Within r2SCAN meta-GGA, AuSiAs [C2] is found to have an average second-order on-site IFC of Au atoms of 174 N/m, an average second-order on-site IFC of Si atoms of 200 N/m and an average second-order on-site IFC of As atoms of 192 N/m.

Within r2SCAN meta-GGA, Ti₄N₃ [Cmmm] is found to have an average second-order on-site IFC of Ti atoms of 235 N/m and an average second-order on-site IFC of N atoms of 251 N/m.

Cd4BeTe5 [I-4] was studied in r²SCAN+rVV10, where its average second-order on-site IFC of Cd atoms equals 78 N/m, its average second-order on-site IFC of Be atoms equals 89 N/m and its average second-order on-site IFC of Te atoms equals 112 N/m.

chalcopyrite LiAlTe₂ was studied in r²SCAN+rVV10, where its average second-order on-site IFC of Li atoms equals 39 N/m, its average second-order on-site IFC of Al atoms equals 140 N/m and its average second-order on-site IFC of Te atoms equals 105 N/m.

Within r2SCAN meta-GGA, Ba₃SrIr₂O₉ [C2/c] is found to have an average second-order on-site IFC of Ba atoms of 61 N/m, an average second-order on-site IFC of Sr atoms of 180 N/m, an average second-order on-site IFC of Ir atoms of 726 N/m and an average second-order on-site IFC of O atoms of 163 N/m.

Ba₂InGaO₅ [Imma] was studied in r2SCAN meta-GGA, where its average second-order on-site IFC of Ba atoms equals 106 N/m, its average second-order on-site IFC of In atoms equals 255 N/m, its average second-order on-site IFC of Ga atoms equals 371 N/m and its average second-order on-site IFC of O atoms equals 160 N/m.

GaAlF6 [R-3] was studied in r2SCAN meta-GGA, where its average second-order on-site IFC of Ga atoms equals 375 N/m, its average second-order on-site IFC of Al atoms equals 380 N/m and its average second-order on-site IFC of F atoms equals 170 N/m.

Cu₂NiSiS₄ [Fmm2] was studied in r2SCAN meta-GGA, where its average second-order on-site IFC of Cu atoms equals 78 N/m, its average second-order on-site IFC of Ni atoms equals 111 N/m, its average second-order on-site IFC of Si atoms equals 262 N/m and its average second-order on-site IFC of S atoms equals 176 N/m.